Simulation summary

Ba2CaPbO (space group P4/mmm, No. 123); MS2 (remark: doubtful: it includes the strain energy of another functional's geometry); mixing energy relative to Ba3PbO and Ca3PbO in the Pm-3m structure: 64.38 meV atom⁻¹